{"compound": "monoclinic InGaZnO4", "space_group": "P2/m", "system": "defect pair of the indium vacancy and indium-site hafnium, Ga and Zn ordered in rows, charge -1, spin 1/2, on the In site with 6 O at a mean 2.19 Å and the In site with 6 O at a mean 2.19 Å, about C1 symmetry, nucleus: Ga with 5 O at 1.87 to 2.17 Å, 4.8 Å from the atom with the most spin", "method": "DD-PBE0 on HSE06 geometries", "remark": "the isotropic part lacks core polarization", "Fermi contact term for ⁶⁹Ga [MHz]": -3.06, "anisotropic part (A∥ − a_iso)/2 of the ⁶⁹Ga hyperfine interaction [MHz]": 0.21}
{"compound": "ZrAl3-type Pd3Tl", "system": "r2SCAN structure", "method": "r²SCAN + Boltzmann transport with a constant mean free path", "remark": "this method missed its lab check", "effective carrier density derived from the magnitude of the averaged Hall coefficient at 295 K [×10²² cm⁻³]": 0.437, "Hall mobility at 295 K divided by the mean free path in nm [cm²/(V s)]": 3.64}
{"compound": "gaseous Hf(OC6H5)Cp2Cl", "method": "ωB97X-D3(BJ)", "permanent dipole moment [D]": 3.82}
{"compound": "alpha-Al2O3", "system": "aluminum-site cadmium, charge -1", "method": "r²SCAN", "remark": "such values missed their lab check, which had only other elements", "initial-state Al 2p core-level binding-energy shift relative to the perfect crystal (single atom 2.9 Å from the defect center, lower value of the 2 inequivalent sites at that distance) [eV]": -0.61, "mean Al 2p BE shift vs. defect-free bulk in the initial-state approximation (3 atoms 2.9 Å from the defect centre, higher-valued of 2 groups at this distance) [eV]": -0.44, "initial-state EB(defective) − EB(pristine) for Al 2p, averaged over 3 atoms 3.1 Å from the defect center [eV]": -0.44}
{"compound": "gas-phase protonolysis TS for MoO2I2 + HCl → MoO2ClI + HI", "system": "singlet path", "method": "ωB97X-D3(BJ)", "length of the developing hydrogen–iodine bond [Å]": 1.76, "MBO of the forming H–I bond": 0.64}
{"compound": "tetragonal Nb4N3", "space_group": "I4/mmm", "system": "ruthenium in an interstitial position", "method": "optB86b-vdW on r²SCAN geometries", "remark": "not checked against measurements", "solution energy of Ru relative to bulk Ru [eV]": 5.09}
{"compound": "H interstitial in 3:1:2 (In:Ga:Zn) amorphous In-Ga-Zn oxide", "system": "mean over samples", "method": "DD-PBE0 + transition-state theory with r²SCAN prefactors", "remark": "a learned potential made the glass; the activation energy is too high, to judge by measurements", "defect diffusivity at 100 °C in charge state +1, as log10(D in cm²/s)": -18.0, "defect diffusivity at 200 °C in charge state +1, as log10(D in cm²/s)": -14.5, "defect diffusivity at 300 °C in charge state +1, as log10(D in cm²/s)": -12.2, "defect diffusivity at 400 °C in charge state +1, as log10(D in cm²/s)": -10.7}
{"compound": "the reaction W((CH3)3CN)(N(CH3)2)* → W((CH3)3CN)* + N(CH3)2* on W(110)", "method": "RPBE//rev-vdW-DF2", "remark": "this method puts whole depositions too far uphill; a bond is so stretched that an adsorbate may be little more than its pieces; a ligand is bound by another atom than usual", "reaction energy with each species adsorbed separately [eV]": 0.51}
{"compound": "amorphous organosilicate dielectric (SiCOH) containing one -CH3 group per silicon atom (simulated as Si22C22O33H66)", "system": "one NH3 molecule, at one cell's bottleneck, centred 1.5 Å from the nearest atom of the undisturbed glass, closest contact H to H 2.00 Å", "method": "r²SCAN+rVV10", "remark": "the glass is a bond-switching model; one of the path's saddles is unconfirmed, so the barrier may be too low", "hop length [Å]": 4.8, "largest net atomic displacement in the glass network on barrier crossing [Å]": 2.0, "Em of that single hop from its higher-energy site (coarser settings) [eV]": 0.01, "ΔE‡ for that one hop from the deeper to the shallower site (coarser settings) [eV]": 0.63}
{"compound": "S divacancy (both sites in one atomic plane) in a puckered SnS monolayer in vacuum", "method": "HSE06", "remark": "one charge is never the lowest in HSE06 (negative U); an unsure charge correction; such values missed their lab check", "(+/2+) thermodynamic transition level above the valence band edge [eV]": 0.86, "(+/2+) thermodynamic transition level below the conduction band edge [eV]": 1.38, "vacuum-referenced (+2/+1) charge transition level [eV]": -4.36}
{"compound": "amorphous Ta2O5 surface bearing 4.7 OH groups per nm²", "system": "reaction HfCl4 → HfCl3* + Cl*, 1.27 nm² cell", "method": "HSE06-D3(BJ)//r²SCAN+rVV10", "remark": "not checked against measurements; one patch of a glass that a learned potential made; the slab has a lower form", "reaction energy from the separated reactants to the adsorbed products [eV]": -2.33}
{"compound": "free-standing (-101) slab of monoclinic (P21/c) ZrO2 with 8 cation layers", "system": "with 1 × (O replaced by NH) on each face per 35 Å² cell", "method": "r²SCAN+rVV10", "remark": "not checked against measurements", "average Bader charge per cation in cation layer 1 from each surface, both sides averaged [e]": 2.56, "average Bader charge per cation in cation layer 2 from each surface, both sides averaged [e]": 2.67, "average Bader charge per cation in cation layer 3 from each surface, both sides averaged [e]": 2.67, "average Bader charge per cation in cation layer 4 from each surface, both sides averaged [e]": 2.68}
{"compound": "anatase TiO2 (112) (bulk I41/amd, free-standing slab, 6 cation layers)", "system": "with 1 HCl taken up on each face per 29 Å² cell", "method": "PBEsol on r²SCAN+rVV10 geometries", "remark": "not checked against measurements", "surface energy (mean of both faces, relative to the crystal and free HCl at 0 K) [J/m²]": 0.27, "ΔE_ads per HCl vs. the bare slab (exothermic if negative) [eV]": -1.112}
{"compound": "reaction [ZrF(OH)(H2O)6]²⁺ ⇌ [ZrF(OH)2(H2O)4]⁺ + H2O + H⁺ in aqueous solution", "method": "PBE0-D3(BJ)/SMD//B3LYP-D4 with no outer waters and a literature proton hydration energy", "remark": "the same calculation in ωB97M-V/SMD missed its lab check; the method's mean absolute error on like measurements is 4.1 log units", "−log Ka at 25 °C": -1.8}
{"compound": "the gas-phase reaction ZrCl4 + HF → ZrFCl3 + HCl", "method": "transition-state theory on PBE0-D3(BJ)", "remark": "not checked against measurements; the reactants first form a complex; the barrier from the reactants' complex may be much higher", "log10 of the effective first-order rate constant in s⁻¹ for 100 Pa of coreactant at 200 °C": 3.6, "log10 of the effective first-order rate constant in s⁻¹ for 100 Pa of coreactant at 300 °C": 3.6, "log10 of the effective first-order rate constant in s⁻¹ for 100 Pa of coreactant at 400 °C": 3.6}
{"compound": "wz-Ga0.75Sc0.25N with a cation-site Lu concentration of 8.33%", "system": "stress-free, one quasi-random Ga32Sc12Lu4N48 cell", "method": "PBEsol", "remark": "not checked against measurements", "unit-cell edge length a [Å]": 3.317, "cell parameter c [Å]": 5.196}
{"compound": "gaseous BEt2Cl", "system": "name: chlorodiethylborane", "method": "binary-encounter-Bethe (BEB) theory on Hartree-Fock orbitals with an ωB97M-V threshold", "remark": "not checked against measurements", "rate coefficient for ionization by electron impact (Maxwell–Boltzmann distribution, k_BT_e = 2 eV) [m³/s]": 2.2e-16, "rate coefficient for ionization by electron impact (Maxwell–Boltzmann distribution, k_BT_e = 3 eV) [m³/s]": 2.2e-15, "rate coefficient for ionization by electron impact (Maxwell–Boltzmann distribution, k_BT_e = 5 eV) [m³/s]": 1.7e-14, "rate coefficient for ionization by electron impact (Maxwell–Boltzmann distribution, k_BT_e = 10 eV) [m³/s]": 1e-13}
{"compound": "S substituting for Si at the coincidence interface of B20 CoSi(001) with Ta-terminated WC-type TaN(0001)", "system": "one solute atom per 1.54 nm², matched at 8:21 surface cells, rotated by 0°, TaN strained by -0.5% and -1.5%", "method": "r²SCAN", "remark": "this method missed its lab check; an idealized interface, with no sites tried inside the TaN; the host has moments that may be an artifact; the interface was relaxed in a higher electronic state; the conductor would break within itself first", "ΔW_sep per solute atom (Rice-Wang), solute on the CoSi fracture surface, negative for embrittlement [eV]": -0.61, "solute-induced change in the work of separation per unit area, with the solute left on the CoSi fracture surface [J/m²]": -0.06}
{"compound": "Ir(111) with adsorbed AlH2Cl", "method": "r²SCAN+rVV10//rev-vdW-DF2", "remark": "the same calculation in rev-vdW-DF2 missed its lab check on binding energies; a bond is so stretched that an adsorbate may be little more than its pieces", "harmonic-oscillator adsorption free energy at 10 Pa, 200 °C [eV]": -3.47, "harmonic-oscillator adsorption free energy at 10 Pa, 300 °C [eV]": -3.22, "harmonic-oscillator adsorption free energy at 10 Pa, 400 °C [eV]": -2.97}
{"compound": "bare TiN(100)", "system": "reaction C6H6N* + H2 → aniline + H* at a full inhibitor layer of aniline (bound by aniline → C6H6N* + ½ H2; 4.5 per nm²), 1.78 nm² cell", "method": "r²SCAN+rVV10", "transition-state Bader charge of the reacting Ti atom [e]": 1.96, "transition-state Bader charge of the reacting N atom [e]": -1.24}
{"compound": "tetragonal ordered Ge0.25Si0.75", "space_group": "P-4m2", "system": "germanium-site niobium, an ordered alloy", "method": "DD-RSH-CAM", "remark": "less sure for a partly filled d or f shell; this method missed its lab check", "(0/+) thermodynamic transition level above the valence band edge [eV]": 0.27, "(0/+) thermodynamic transition level below the conduction band edge [eV]": 0.63, "(-/0) thermodynamic transition level above the valence band edge [eV]": 0.52, "(-/0) thermodynamic transition level below the conduction band edge [eV]": 0.38}
{"compound": "gaseous CuF(NH2)", "system": "name: amidofluorocopper", "method": "ωB97X-D3(BJ)", "ZPE [eV]": 0.719, "harmonic frequency of the softest vibrational mode [cm^-1]": 112, "highest harmonic frequency ω_max [cm^-1]": 3639}
{"compound": "gas-phase dissociative ionization e⁻ + SiF(OMe)3 → SiF(OMe)2 + OCH3⁺ (rearranged) + 2 e⁻", "method": "ωB97M-V//ωB97X-D3(BJ)", "remark": "not checked against measurements", "thermochemical reaction threshold ΔE(0 K) [eV]": 12.53}
{"compound": "dissociative electron ionisation of an isolated SnClBr molecule giving neutral SnCl, Br⁺ and 2 outgoing electrons", "method": "PBE0-D3(BJ)//ωB97X-D3(BJ)", "remark": "not checked against measurements", "thermochemical reaction threshold ΔE(0 K) [eV]": 15.14}